DFT results

Zn₂RhCu (space group P4mm, tetragonal) was studied in WC, where its density of states N(E) averaged over approximately E_F ± 0.2 eV equals 0.446 states/eV per atom and its avg. Fermi velocity v_F equals 5.047 10⁵ m/s.
Within DFT (PBEsol), Fe₂Se₃ (space group R3̄c, rhombohedral) is found to have a density of states N(E) averaged over approximately E_F ± 0.2 eV of 0.638 states/eV per atom, a G_H of 79.85 GPa, a Hill Young's modulus E_H of 199.8 GPa, a C11 of 246.5 GPa, a C12 of 91.99 GPa and a C13 of 89.57 GPa.
Within r2SCAN meta-GGA, Co2RhAl3 (space group Cmmm) (on the lattice of Ru2RhAl3) is found to have a density of states N(E) averaged over approximately E_F ± 0.2 eV of 0.463 states/eV per atom.
Within r2SCAN+rVV10, ordered Ba₀.₅Sr₀.₅Ni₂ (space group Immm, orthorhombic) (remark: doubtful: the average over energy may be far from the value at the Fermi level itself, and can even change the other way) is found to have a density of states N(E) averaged over approximately E_F ± 0.2 eV of 1.151 states/eV per atom.
Within DFT (PBEsol), Ta₈Pd (space group I4/mmm, tetragonal) (at a pressure of 3 GPa) is found to have a density of states N(E) averaged over approximately E_F ± 0.2 eV of 0.750 states/eV per atom.
Within DFT-LDA, RuIr₂ (space group I4/mmm, tetragonal) (lattice fixed to that of RuPt₂) is found to have a density of states N(E) averaged over approximately E_F ± 0.2 eV of 0.921 states/eV per atom and an avg. Fermi velocity v_F of 6.019 10⁵ m/s.
Within HSEsol, Y₆Al₂C (space group Fm3̄m, cubic) (lattice fixed to that of Y₆Al₂O) (remark: doubtful: the average over energy may be far from the value at the Fermi level itself, and can even change the other way) is found to have a density of states N(E) averaged over approximately E_F ± 0.2 eV of 0.537 states/eV per atom.
Rh2Au3 (space group I4/mmm) was studied in DFT-LDA, where its density of states N(E) averaged over approximately E_F ± 0.2 eV equals 1.508 states/eV per atom, its electron spin polarization in an energy window around E_F equals -5.26 % and its largest local spin magnetic moment μ_spin equals 0.191 μB.
Ag₃InSb₂ (space group I4/mmm, tetragonal) was studied in TM (remark: doubtful), where its density of states N(E) averaged over approximately E_F ± 0.2 eV equals 0.378 states/eV per atom.
Within rev-vdW-DF2, Cd₄ZnGa (space group P4/mmm, tetragonal) is found to have a density of states N(E) averaged over approximately E_F ± 0.2 eV of 0.326 states/eV per atom.
Within PBEsol+SOC, ordered Cd₀.₅Hg₀.₅MnTe₂ (space group P3m1, trigonal) (remark: not the ground state) is found to have a density of states N(E) averaged over approximately E_F ± 0.2 eV of 0.054 states/eV per atom, a largest local spin magnetic moment μ_spin of 4.329 μB and a maximum magnitude of the site-projected orbital moment of 0.024 μB.
Within rSCAN, LaPt3 (space group Pm-3m) (on the lattice of LaSn3) is found to have a density of states N(E) averaged over approximately E_F ± 0.2 eV of 0.683 states/eV per atom.
Lu₂ZrIn (space group P4/mmm, tetragonal) (lattice fixed to that of Sc₂ZrIn) was studied in HSE06 hybrid DFT, where its density of states N(E) averaged over approximately E_F ± 0.2 eV equals 0.619 states/eV per atom.
Within DFT-LDA, V₅Ru (space group Cmmm, orthorhombic) (-0.75% (100) biaxial strain) is found to have a density of states N(E) averaged over approximately E_F ± 0.2 eV of 0.937 states/eV per atom.
WTaMoRu (space group P4mm) was studied in DFT-LDA, where its density of states N(E) averaged over approximately E_F ± 0.2 eV equals 0.704 states/eV per atom and its avg. Fermi velocity v_F equals 3.558 10⁵ m/s.
Within TASK, CoPdAg₂In (space group P3m1, trigonal) is found to have a density of states N(E) averaged over approximately E_F ± 0.2 eV of 0.483 states/eV per atom, an electron spin polarization in an energy window around E_F of -30.47 % and a largest local spin magnetic moment μ_spin of 2.206 μB.
BaCrF6 (space group R-3m) (at 8 GPa) was studied in SOGGA11, where its density of states N(E) averaged over approximately E_F ± 0.2 eV equals 0.975 states/eV per atom, its electron spin polarization in an energy window around E_F equals 100 % and its largest local spin magnetic moment μ_spin equals 1.917 μB.
Within SCAN+rVV10, BaPt₄Cd (space group F4̄3m, cubic) is found to have a density of states N(E) averaged over approximately E_F ± 0.2 eV of 0.705 states/eV per atom.
Within r2SCAN meta-GGA, HfZr2TiN4 (space group P-6m2) is found to have a density of states N(E) averaged over approximately E_F ± 0.2 eV of 0.289 states/eV per atom.
Within SG4, Zn₃InSnSe₂ (space group R3̄m, rhombohedral) (lattice fixed to that of Ni₃InSnSe₂) is found to have a density of states N(E) averaged over approximately E_F ± 0.2 eV of 0.180 states/eV per atom.
Within DFT (PBEsol), Cu₃As (space group P6₃22, hexagonal) is found to have a density of states N(E) averaged over approximately E_F ± 0.2 eV of 0.424 states/eV per atom.
FeGa₂Al₆ (space group P6̄2m, hexagonal) was studied in r2SCAN+SOC, where its density of states N(E) averaged over approximately E_F ± 0.2 eV equals 0.258 states/eV per atom, its largest local spin magnetic moment μ_spin equals 0.731 μB and its maximum magnitude of the site-projected orbital moment equals 0.005 μB.
Within MS-PBEl, YScHf (space group I4mm) is found to have a density of states N(E) averaged over approximately E_F ± 0.2 eV of 1.609 states/eV per atom and an avg. Fermi velocity v_F of 2.119 10⁵ m/s.
Within HSE12s+SOC, SrPt₃Cu₂ (space group P6/mmm, hexagonal) (remark: doubtful) is found to have a density of states N(E) averaged over approximately E_F ± 0.2 eV of 0.255 states/eV per atom.